Simulation summary

At the SOGGA level, orthorhombic MgGeZn₃O₅ (Imm2) shows an energy of formation of -1.5 eV/atom.